{"formula": "amorphous SiO2 between Ru(0001) electrodes with 1.1 more O per nm²", "case": "Ru atom (bonded to 12 Ru at 2.63 to 2.72 Å; 4.2 Å into the electrode from the electrode's outer plane) in a stack", "xc": "r2SCAN ΔSCF", "remark": "atoms' shifts narrowly missed their lab check; one small model of the interface", "difference of the Ru 3d binding energy from that of gaseous RuO4 (the solid's counted from the Fermi level, and the gas's from the vacuum level) [eV]": -15.11, "core-level Ru 3d binding-energy shift (relative to the mean line inside the electrode) [eV]": 0.01}
{"formula": "Ru(0001)/a-HfO2/Ru(0001)", "case": "Ru atom (bonded to 9 Ru at 2.59 to 2.73 Å and 2 Hf at 3.15 to 3.27 Å; 2.2 Å from the defect's centre; in the electrode's outer plane) at an O vacancy (2.2 Å into the amorphous HfO2 from the electrode's outer plane) in a stack", "xc": "PBEsol ΔSCF on r2SCAN geometries", "remark": "atoms' shifts narrowly missed their lab check; one small model of the interface; the stack has a lower, rebuilt form; includes a wider rearrangement of the stack", "difference of the Ru 3d binding energy from that of gaseous RuO4 (the solid's counted from the Fermi level, and the gas's from the vacuum level) [eV]": -15.01, "core-level Ru 3d binding-energy shift (relative to the mean line inside the electrode without the defect) [eV]": -0.43, "initial-state part of the Ru 3d shift (relative to the mean line inside the electrode without the defect) [eV]": -0.35, "final-state (screening) part of the Ru 3d shift (relative to the mean line inside the electrode without the defect) [eV]": -0.08}